Simulation summary

monoclinic lithium carbonate (Li2CO3) (C2/m) / PBE (remark: doubtful) / harmonic average of the effective mass of holes over crystal directions: 2.377 m_e
CaSrTi2O6 (P4/mmm) / rigid-ion Morse (force field) / lowest zone-center optical phonon frequency (negative if imaginary): -69.94 1/cm